Relaxed structures from a DFT study of an O vacancy near the interface of amorphous HfO2 on amorphous SiO2

They can include metastable forms and reference structures, such as a clean host or a free molecule. Learned potentials proposed many of the starting structures, and made any amorphous part.

A reaction's end (HHf40O149Si35, charge +1), relaxed in r2SCAN:
225
Lattice="11 0 0 0 11 0 0 0 24.3671" pbc="T T T"
O 7.032 3.663 0.107
Hf 8.063 7.359 0.125
Si 8.006 2.354 0.196
Hf 3.301 10.769 0.217
O 0.82 8.682 0.542
O 1.229 3.276 0.561
O 7.07 1.202 0.922
Hf 4.314 7.598 0.886
O 9.315 2.787 1.109
Hf 10.642 4.601 1.158
O 1.609 0.246 1.293
O 6.233 8.045 1.25
Hf 10.831 10.313 1.319
O 9.01 8.775 1.368
Hf 7.12 10.014 1.427
O 8.733 5.92 1.546
O 3.969 0.899 1.865
O 3.427 9.277 1.866
O 9.045 0.156 2.129
Hf 2.193 2.096 2.078
O 0.679 5.852 2.287
O 4.167 3.391 2.542
O 3.448 6.707 2.463
Hf 5.637 1.963 2.696
O 5.807 10.775 2.918
O 7.369 3.044 2.963
O 0.177 9.09 2.971
H 8.787 10.868 3.056
Hf 9.256 2.064 3.181
O 9.807 4.161 3.226
Hf 7.875 5.023 3.223
Hf 1.643 7.615 3.223
O 7.59 9.197 3.289
O 1.477 3.432 3.433
Hf 9.329 8.211 3.375
Hf 3.697 10.454 3.498
O 5.977 5.538 3.641
Hf 4.021 5.101 3.688
O 2.478 0.986 3.897
O 8.226 0.617 4.334
Hf 0.406 4.982 4.367
O 8.334 6.673 4.363
O 10.921 7.082 4.402
O 2.743 8.765 4.462
O 5.361 1.687 4.619
O 2.205 5.985 4.588
Hf 6.649 10.087 4.861
Hf 1.158 1.991 5.053
O 10.048 2.377 5.116
O 4.67 10.187 5.216
O 3.906 3.887 5.322
O 9.304 9.085 5.265
O 6.149 8.175 5.427
O 7.65 4.43 5.453
O 4.486 6.296 5.589
O 0.309 0.18 5.746
Hf 6.551 6.22 5.765
O 1.317 3.903 5.852
O 10.189 5.301 6.049
Hf 9.236 0.287 6.082
Hf 4.118 8.376 6.139
Hf 9.854 7.316 6.224
Hf 4.489 2.217 6.359
O 2.479 1.64 6.635
Hf 9.094 3.624 6.603
Hf 2.793 5.16 6.61
O 7.311 10.643 6.67
O 8.428 1.805 7.116
O 8.075 6.83 7.078
O 0.495 8.029 7.125
O 2.799 9.732 7.348
Hf 0.847 10.069 7.292
O 4.925 0.568 7.531
O 3.169 7.034 7.46
O 5.975 2.894 7.587
O 9.796 10.28 7.769
O 3.47 3.686 7.937
O 5.106 8.746 7.88
O 0.013 3.054 7.982
O 1.294 5.497 8.046
O 5.875 5.777 8.031
Hf 6.8 0.988 8.231
Hf 1.849 2.253 8.515
O 8.8 4.245 8.492
O 0.876 0.488 8.714
Hf 1.693 7.405 8.812
Hf 4.061 10.343 8.949
Hf 7.823 6.059 8.967
Hf 5.142 4.013 9.247
Hf 10.842 4.626 9.232
O 9.825 6.498 9.241
Hf 4.92 7.371 9.332
O 3.347 1.269 9.492
O 8.457 1.151 9.634
O 0.45 8.95 9.563
O 6.128 10.453 9.581
O 3.209 8.491 9.658
Hf 10.084 10.824 9.749
O 6.951 7.613 9.802
O 3.828 5.778 9.906
O 5.99 2.21 10.038
O 6.886 4.654 10.198
O 1.401 3.526 10.261
O 1.095 6.274 10.51
Hf 7.986 2.933 10.587
O 9.074 9.274 10.651
O 9.857 3.711 10.889
Hf 10.43 7.688 10.894
O 4.009 3.634 11.001
Hf 7.067 9.358 11.008
O 10.823 0.897 11.174
O 3.916 10.577 11.247
O 5.138 8.322 11.28
Hf 4.198 1.662 11.393
Hf 2.61 5.062 11.45
Hf 0.282 2.62 11.903
O 8.992 6.645 11.883
O 7.366 10.911 12.148
Si 4.195 9.297 12.196
O 2.376 1.882 12.329
O 7.854 2.456 12.447
O 0.365 7.939 12.572
O 5.437 1.563 12.899
Si 7.005 1.197 13.047
O 1.062 4.354 12.96
O 3.507 5.918 12.977
O 7.282 8.213 12.977
O 2.943 8.693 13.014
Si 8.414 7.054 13.317
O 5.24 9.741 13.39
Si 1.863 1.435 13.843
O 0.337 1.924 13.782
O 2.001 10.865 14
O 7.722 5.856 14.143
Si 0.077 7.632 14.124
Si 6.18 8.67 14.148
O 9.671 4.173 14.235
O 9.47 7.797 14.304
Si 0.267 4.582 14.413
Si 4.335 6.044 14.354
O 5.376 7.309 14.403
Si 2.329 9.356 14.378
O 7.438 0.917 14.576
O 5.074 4.612 14.58
O 0.461 6.163 14.631
O 2.812 2.192 14.885
O 0.99 8.668 14.948
Si 8.419 4.755 15.119
O 7.054 9.382 15.306
O 3.425 9.313 15.564
O 7.233 3.807 15.723
O 3.467 6.297 15.717
O 0.716 3.901 15.806
Si 7.656 10.858 15.754
Si 5.615 3.919 15.951
O 4.951 2.469 16.277
O 9.199 10.919 16.268
Si 3.399 2.022 16.381
O 9.149 5.441 16.387
O 3.088 0.531 16.89
O 0.296 1.459 16.86
O 6.806 0.292 17.049
Si 3.354 9.96 17.044
Si 0.892 2.973 17.113
O 5.085 4.851 17.191
Si 4.197 6.222 17.172
O 2.496 2.943 17.369
O 5.295 7.388 17.42
Si 10 0.677 17.465
O 4.74 9.861 17.789
Si 8.925 5.734 17.951
O 2.337 9.097 17.958
O 7.611 6.587 18.148
Si 6.157 10.403 18.209
O 9.139 1.827 18.255
O 3.081 6.496 18.316
O 0.147 3.508 18.459
O 10.184 6.566 18.504
Si 6.433 7.549 18.56
O 7.008 9.067 18.559
O 10.363 10.592 18.619
O 8.692 4.365 18.771
Si 2.578 7.888 19.019
Si 9.679 3.135 19.062
O 5.976 0.32 19.506
O 1.201 7.608 19.754
Si 10.66 7.232 19.884
O 5.899 7.118 20.035
Si 9.868 10.202 20.114
O 3.627 8.372 20.175
O 9.85 8.594 20.247
O 8.399 10.775 20.458
Si 7.006 0.543 20.704
O 9.673 2.906 20.684
O 7.202 2.127 20.848
Si 4.71 7.542 21.048
O 10.472 6.153 21.093
O 10.879 10.888 21.188
Si 8.372 2.887 21.652
O 3.942 6.257 21.667
O 6.298 10.986 22.041
O 7.818 4.351 22.056
O 5.383 8.483 22.214
Si 0.385 0.335 22.639
O 0.941 1.873 22.615
Si 10.679 6.551 22.648
O 1.05 7.479 22.609
O 5.197 4.219 22.698
O 2.587 4.101 22.753
Si 3.865 5.139 22.85
Si 6.109 9.712 22.974
O 1.69 10.286 22.967
O 8.582 2.07 23.06
O 9.445 7.435 23.148
Si 6.68 4.62 23.189
Si 1.966 2.795 23.49
Si 1.602 8.666 23.516
O 6.751 6.149 23.638
O 10.777 5.316 23.704
O 7.479 9.304 23.743
O 3.196 8.634 23.824
O 10.393 0.026 23.861
O 3.087 1.761 24.05
O 3.888 5.938 24.252
O 5.271 10.229 24.303

A reaction's end (HHf40O149Si35, charge +1), relaxed in HSE06:
225
Lattice="11 0 0 0 11 0 0 0 24.3671" pbc="T T T"
O 7.058 3.666 0.108
Si 8.032 2.365 0.206
Hf 8.022 7.375 0.155
Hf 3.259 10.747 0.255
O 1.214 3.314 0.544
O 0.843 8.708 0.517
Hf 4.333 7.604 0.88
O 7.083 1.244 0.975
O 9.335 2.78 1.124
Hf 10.591 4.623 1.147
O 6.23 8.062 1.23
O 1.524 0.391 1.327
Hf 10.804 10.309 1.264
O 9.042 8.752 1.392
O 8.722 5.88 1.53
Hf 7.29 10.101 1.509
O 4.003 0.886 1.867
O 3.412 9.313 1.854
O 9.115 0.164 2.033
Hf 2.381 2.216 2
O 0.666 5.842 2.282
O 4.142 3.397 2.524
O 3.463 6.725 2.466
Hf 5.653 1.942 2.717
O 0.221 9.107 2.945
O 5.831 10.79 2.931
O 7.352 3.037 3.011
H 0.004 1.256 3.223
Hf 9.138 1.898 3.167
O 9.785 4.122 3.233
Hf 1.637 7.614 3.213
O 1.32 3.315 3.324
Hf 7.916 5.018 3.255
O 7.565 9.155 3.313
Hf 9.36 8.301 3.42
Hf 3.689 10.471 3.505
Hf 4.057 5.148 3.708
O 6.006 5.546 3.663
O 2.453 1.015 3.834
Hf 0.38 4.963 4.309
O 8.118 0.619 4.368
O 8.379 6.693 4.365
O 10.935 7.093 4.386
O 2.747 8.761 4.443
O 5.279 1.682 4.612
O 2.201 5.945 4.551
Hf 6.644 10.077 4.862
Hf 1.104 1.94 5.016
O 9.979 2.306 5.149
O 4.659 10.173 5.208
O 3.883 3.888 5.3
O 9.314 9.103 5.304
O 7.66 4.45 5.467
O 6.131 8.164 5.459
O 4.473 6.285 5.572
O 0.279 0.154 5.738
O 1.289 3.861 5.765
Hf 6.549 6.222 5.776
O 10.194 5.283 6.005
Hf 9.191 0.313 6.086
Hf 4.101 8.373 6.138
Hf 9.841 7.282 6.202
Hf 4.437 2.217 6.363
O 2.426 1.643 6.612
Hf 9.104 3.608 6.6
Hf 2.749 5.144 6.579
O 7.289 10.642 6.685
O 8.376 1.823 7.142
O 8.079 6.816 7.082
O 0.462 8.018 7.119
Hf 0.799 10.054 7.296
O 3.138 7.012 7.426
O 2.758 9.711 7.351
O 4.885 0.565 7.528
O 5.922 2.89 7.583
O 9.774 10.323 7.78
O 3.434 3.679 7.914
O 5.068 8.739 7.887
O 0.005 3.062 7.974
O 1.264 5.489 8.02
O 5.868 5.784 8.028
Hf 6.76 0.983 8.233
Hf 1.821 2.242 8.513
O 8.807 4.258 8.486
O 0.86 0.482 8.715
Hf 1.677 7.395 8.787
Hf 4.027 10.331 8.944
Hf 7.813 6.052 8.968
Hf 5.122 4.008 9.236
Hf 10.831 4.627 9.242
O 9.813 6.491 9.261
Hf 4.91 7.368 9.339
O 3.325 1.264 9.492
O 0.435 8.942 9.543
O 8.428 1.143 9.641
O 6.093 10.447 9.581
O 3.192 8.469 9.652
O 6.935 7.607 9.803
Hf 10.063 10.836 9.755
O 3.828 5.766 9.903
O 5.971 2.212 10.03
O 6.871 4.641 10.177
O 1.386 3.523 10.261
O 1.091 6.266 10.49
Hf 7.971 2.925 10.582
O 9.065 9.274 10.646
O 9.845 3.697 10.885
Hf 10.425 7.693 10.89
O 3.989 3.627 10.991
Hf 7.053 9.356 10.999
O 10.811 0.907 11.173
O 3.89 10.57 11.25
O 5.123 8.33 11.28
Hf 4.18 1.655 11.388
Hf 2.609 5.062 11.451
Hf 0.276 2.62 11.91
O 8.99 6.65 11.879
O 7.356 10.903 12.14
Si 4.184 9.3 12.204
O 2.368 1.884 12.343
O 7.84 2.448 12.436
O 0.368 7.928 12.566
O 5.43 1.552 12.881
Si 6.995 1.189 13.035
O 1.051 4.358 12.961
O 3.51 5.906 12.986
O 7.278 8.209 12.963
O 2.943 8.701 13.036
Si 8.414 7.056 13.309
O 5.238 9.738 13.389
O 0.335 1.937 13.791
Si 1.853 1.434 13.853
O 1.966 10.862 13.996
O 7.73 5.857 14.135
Si 0.073 7.632 14.116
Si 6.185 8.67 14.136
O 9.672 4.177 14.259
O 9.468 7.803 14.289
Si 0.265 4.585 14.418
Si 4.343 6.046 14.359
O 5.38 7.311 14.392
Si 2.313 9.365 14.392
O 7.435 0.915 14.559
O 5.081 4.617 14.588
O 0.453 6.166 14.627
O 2.812 2.157 14.904
O 0.978 8.665 14.947
Si 8.418 4.769 15.128
O 7.07 9.383 15.281
O 3.394 9.341 15.589
O 7.236 3.816 15.724
O 3.499 6.307 15.733
Si 7.662 10.859 15.734
O 0.73 3.918 15.81
Si 5.621 3.92 15.955
O 9.203 10.939 16.248
O 4.955 2.474 16.274
Si 3.409 2.019 16.397
O 9.125 5.474 16.394
O 0.306 1.476 16.833
O 3.116 0.541 16.948
O 6.802 0.279 17.023
Si 0.907 2.981 17.109
Si 3.359 9.967 17.077
O 5.099 4.843 17.199
Si 4.239 6.228 17.181
Si 10.018 0.688 17.439
O 2.507 2.951 17.367
O 5.362 7.366 17.419
O 4.759 9.836 17.793
Si 8.952 5.734 17.967
O 2.356 9.106 18.004
O 7.658 6.588 18.24
Si 6.176 10.395 18.194
O 9.169 1.823 18.253
O 3.14 6.519 18.331
O 0.174 3.494 18.466
O 10.228 6.55 18.501
O 7.038 9.071 18.545
Si 6.468 7.556 18.581
O 10.405 10.595 18.572
O 8.727 4.353 18.761
Si 9.706 3.124 19.066
Si 2.611 7.888 19.051
O 6.025 0.318 19.486
O 1.241 7.556 19.769
Si 10.689 7.227 19.879
O 5.914 7.158 20.052
Si 9.932 10.216 20.072
O 3.638 8.379 20.221
O 9.911 8.612 20.21
O 8.47 10.793 20.425
Si 7.063 0.529 20.678
O 9.694 2.902 20.688
O 7.236 2.112 20.843
O 10.438 6.18 21.1
Si 4.739 7.561 21.082
O 10.969 10.9 21.123
Si 8.391 2.876 21.654
O 3.985 6.265 21.691
O 6.371 10.956 22.006
O 7.833 4.336 22.052
O 5.422 8.483 22.254
Si 0.448 0.329 22.588
O 1.018 1.862 22.595
O 1.011 7.505 22.593
O 5.22 4.206 22.703
Si 10.63 6.59 22.652
O 2.617 4.112 22.756
Si 3.901 5.139 22.861
Si 6.112 9.748 23
O 1.749 10.288 22.951
O 8.594 2.071 23.071
Si 6.703 4.612 23.186
O 9.402 7.473 23.159
Si 1.973 2.824 23.498
Si 1.613 8.664 23.491
O 6.771 6.137 23.629
O 10.741 5.356 23.706
O 3.193 8.604 23.829
O 7.462 9.371 23.826
O 10.438 10.99 23.772
O 3.084 1.839 24.17
O 5.183 10.322 24.214
O 3.931 5.923 24.27

A reaction's end (HHf40O149Si35, charge +1), relaxed in HSE06:
225
Lattice="11 0 0 0 11 0 0 0 24.3671" pbc="T T T"
O 6.98 3.7 0.053
Hf 8.02 7.359 0.134
Si 7.938 2.395 0.168
Hf 3.28 10.757 0.237
O 1.091 3.24 0.505
O 0.776 8.61 0.513
O 6.983 1.291 0.942
Hf 4.342 7.598 0.861
O 9.226 2.83 1.093
Hf 10.513 4.657 1.135
O 1.51 0.127 1.217
O 6.246 8.043 1.202
Hf 10.692 10.241 1.198
O 9.051 8.727 1.38
O 8.71 5.854 1.525
Hf 7.228 10.102 1.475
O 3.52 9.331 1.865
O 9.021 0.168 1.957
O 3.796 0.992 1.988
Hf 1.874 1.982 1.965
O 0.674 5.806 2.282
O 4.428 3.629 2.509
O 3.474 6.755 2.457
Hf 5.584 2.045 2.66
O 5.837 10.806 2.896
O 0.225 9.163 2.97
Hf 9.176 1.87 3.075
O 7.358 3.015 3.074
O 9.838 4.109 3.225
Hf 1.664 7.642 3.216
Hf 7.93 4.983 3.304
O 7.554 9.127 3.269
Hf 9.364 8.303 3.419
O 1.512 3.264 3.458
Hf 3.824 10.465 3.493
Hf 4.115 5.191 3.697
O 6.07 5.644 3.735
H 1.345 10.933 3.821
O 2.085 0.573 3.874
Hf 0.416 4.994 4.297
O 8.183 0.59 4.358
O 8.447 6.69 4.375
O 10.972 7.12 4.378
O 2.795 8.77 4.433
O 4.986 1.628 4.515
O 2.225 5.975 4.55
Hf 6.725 10.042 4.861
Hf 1.057 2.03 5.107
O 10.009 2.32 5.15
O 4.749 10.142 5.216
O 3.942 3.953 5.334
O 9.274 9.11 5.301
O 7.689 4.454 5.473
O 6.202 8.163 5.51
O 4.487 6.344 5.61
O 0.276 0.162 5.763
O 1.304 3.924 5.812
Hf 6.557 6.226 5.805
O 10.217 5.299 5.987
Hf 9.201 0.338 6.096
Hf 9.848 7.287 6.194
Hf 4.136 8.392 6.155
Hf 4.433 2.246 6.359
O 2.441 1.671 6.608
Hf 9.129 3.631 6.613
Hf 2.783 5.189 6.582
O 7.301 10.671 6.689
O 8.388 1.852 7.142
O 8.112 6.804 7.101
O 0.471 8.032 7.12
Hf 0.803 10.064 7.324
O 2.768 9.735 7.351
O 4.89 0.591 7.526
O 3.172 7.037 7.473
O 5.937 2.909 7.578
O 9.777 10.333 7.795
O 3.443 3.698 7.927
O 5.086 8.771 7.906
O 0.022 3.078 7.97
O 1.28 5.513 8.032
O 5.883 5.795 8.046
Hf 6.764 1.009 8.231
Hf 1.842 2.271 8.536
O 8.829 4.282 8.492
O 0.87 0.511 8.726
Hf 1.683 7.412 8.799
Hf 4.038 10.351 8.947
Hf 7.83 6.072 8.994
Hf 5.133 4.024 9.243
Hf 10.849 4.651 9.245
O 9.835 6.512 9.267
Hf 4.909 7.385 9.343
O 3.339 1.287 9.5
O 0.443 8.965 9.549
O 8.436 1.166 9.643
O 6.102 10.48 9.587
O 3.195 8.496 9.664
O 6.939 7.636 9.799
Hf 10.066 10.862 9.763
O 3.842 5.783 9.927
O 5.98 2.235 10.035
O 6.886 4.656 10.19
O 1.395 3.539 10.268
O 1.104 6.28 10.5
Hf 7.981 2.94 10.595
O 9.074 9.299 10.657
O 9.854 3.72 10.89
Hf 10.428 7.713 10.892
O 3.995 3.644 11.004
Hf 7.056 9.378 10.998
O 10.811 0.93 11.187
O 5.127 8.35 11.279
O 3.898 10.592 11.255
Hf 4.186 1.674 11.402
Hf 2.62 5.084 11.469
O 8.969 6.664 11.84
Hf 0.279 2.645 11.919
Si 4.181 9.314 12.201
O 7.357 10.915 12.155
O 2.368 1.899 12.351
O 7.853 2.458 12.448
O 0.366 7.888 12.576
O 5.439 1.573 12.891
Si 7.002 1.204 13.047
O 1.052 4.375 12.981
O 3.511 5.922 13.012
O 7.27 8.214 12.954
O 2.926 8.715 13.013
Si 8.395 7.046 13.279
O 5.229 9.743 13.395
O 0.333 1.967 13.801
Si 1.843 1.437 13.854
O 1.916 10.862 13.968
O 7.709 5.83 14.077
Si 0.06 7.609 14.127
Si 6.186 8.678 14.134
O 9.674 4.189 14.294
O 9.452 7.768 14.274
Si 0.27 4.581 14.446
Si 4.35 6.055 14.383
O 5.39 7.318 14.406
Si 2.281 9.37 14.367
O 7.432 0.929 14.574
O 5.077 4.619 14.603
O 0.457 6.161 14.673
O 2.817 2.126 14.913
O 0.954 8.667 14.937
Si 8.397 4.788 15.12
O 7.081 9.389 15.271
O 3.368 9.354 15.553
O 7.236 3.816 15.721
Si 7.684 10.858 15.73
O 0.729 3.906 15.838
O 3.523 6.317 15.766
Si 5.623 3.906 15.959
O 9.236 10.928 16.206
O 4.974 2.449 16.258
Si 3.429 2.001 16.401
O 9.037 5.568 16.377
O 0.342 1.444 16.832
O 6.858 0.26 17.047
O 3.153 0.531 16.973
Si 3.376 9.951 17.05
Si 0.929 2.952 17.123
O 5.088 4.799 17.218
Si 4.267 6.207 17.211
Si 10.043 0.655 17.417
O 2.531 2.939 17.368
O 5.438 7.296 17.446
O 4.806 9.771 17.692
Si 8.961 5.724 17.972
O 2.377 9.105 17.989
O 9.192 1.782 18.237
Si 6.189 10.353 18.178
O 3.175 6.53 18.359
O 7.711 6.565 18.426
O 0.204 3.441 18.491
O 10.277 6.496 18.476
O 10.398 10.544 18.541
Si 6.492 7.528 18.646
O 7.053 9.043 18.567
O 8.752 4.3 18.683
Si 9.719 3.084 19.051
Si 2.617 7.901 19.053
O 5.981 0.26 19.476
O 1.238 7.572 19.752
Si 10.694 7.206 19.855
Si 9.909 10.178 20.041
O 5.884 7.168 20.105
O 3.626 8.42 20.227
O 9.881 8.573 20.171
O 8.45 10.769 20.396
Si 7.037 0.498 20.652
O 9.659 2.885 20.673
O 7.203 2.083 20.793
O 10.448 6.168 21.083
Si 4.693 7.579 21.108
O 10.954 10.856 21.087
Si 8.34 2.864 21.618
O 3.898 6.293 21.69
O 7.778 4.329 21.989
O 6.354 10.939 21.993
O 5.366 8.489 22.298
Si 0.429 0.3 22.549
O 0.976 1.844 22.537
O 5.17 4.241 22.634
Si 10.634 6.597 22.633
O 1.021 7.5 22.568
O 2.571 4.1 22.776
Si 3.844 5.149 22.848
O 1.721 10.262 22.941
O 8.518 2.074 23.046
Si 6.116 9.742 23.005
Si 6.654 4.637 23.122
O 9.401 7.477 23.134
Si 1.92 2.791 23.469
Si 1.585 8.65 23.509
O 6.76 6.161 23.564
O 10.729 5.366 23.691
O 10.398 10.979 23.723
O 7.479 9.356 23.799
O 3.169 8.632 23.865
O 2.994 1.765 24.127
O 3.902 5.931 24.252
O 5.241 10.325 24.264
